Computed values

With r²SCAN, we obtain for a (100)-oriented surface of MgZr3N4 [I4/mmm, No. 139] (9.0 Å thick) a specific surface energy of 1.44 J m⁻². With r²SCAN, we obtain for the (100) surface of SnGeTe2 [Fdd2] (19.4 Å film) a specific surface energy of 0.33 J m⁻². With GGA-PBEsol, we obtain for a (001)-oriented surface of NbNiGe [I4/mmm, No. 139] (12.9 Å thick) a specific surface energy of 2.18 J m⁻². With r²SCAN, we obtain for the (11-20) surface of CaScSe2 [R-3m] (3.9 Å film) a specific surface energy of 0.80 J m⁻². Calculations on a (11-20)-oriented surface of Ba2RhNi2 [R-3m, No. 166] (6.3 Å thick) with SevenNet-0 (machine-learned potential) yield a specific surface energy of 0.70 J m⁻². With optB88-vdW, we obtain for a (110)-oriented surface of Fe5CoPt4 [Pmmm, No. 47] (8.6 Å thick) (remark: doubtful: it includes the strain energy of another functional's geometry) a specific surface energy of 2.16 J m⁻². With HSE06, we obtain for a (110)-oriented surface of PdNiSb [F-43m, No. 216] (10.4 Å thick) (remark: doubtful: it includes the strain energy of another functional's geometry) a specific surface energy of 1.10 J m⁻². Calculations on a (110)-oriented surface of Bi3Sb2Te2 [C2/m, No. 12] (8.5 Å thick) with SevenNet-0 (machine-learned potential) yield a specific surface energy of 0.16 J m⁻². Calculations on the (101) surface of RhCo2Ni2Al5 [P4/mmm] (8.4 Å film) with PET-OMat-S (machine-learned potential) yield a specific surface energy of 2.37 J m⁻². Calculations on the (111) surface of Nb2Ru6B [Fm-3m] (4.5 Å film) with PET-OMat-S (machine-learned potential) yield a specific surface energy of 2.27 J m⁻². With BEEF-vdW, we obtain for a (110)-oriented surface of Pd4NiAl5 [P4/mmm, No. 123] (6.3 Å thick) (remark: doubtful: it includes the strain energy of another functional's geometry) a specific surface energy of 1.34 J m⁻². Calculations on a (10-11)-oriented surface of Ni2H [P-3m1, No. 164] (9.6 Å thick) with r²SCAN yield a specific surface energy of 1.68 J m⁻². With GGA-PBEsol, we obtain for a (110)-oriented surface of AuZnGe [F-43m, No. 216] (8.6 Å thick) a specific surface energy of 0.90 J m⁻². Calculations on a (010)-oriented surface of Ga2SeTe2 [Cc, No. 9] (7.0 Å thick) with HISS (remark: doubtful: it includes the strain energy of another functional's geometry) yield a specific surface energy of 0.53 J m⁻². With MS0, we obtain for a (010)-oriented surface of Ca3YHf2As6 [C2/m, No. 12] (11.9 Å thick) (remark: doubtful: it includes the strain energy of another functional's geometry) a specific surface energy of 1.05 J m⁻². Calculations on a (100)-oriented surface of SnHgS2 [P-1, No. 2] (3.7 Å thick) with HSE06 (remark: doubtful: it includes the strain energy of another functional's geometry) yield a specific surface energy of 0.16 J m⁻².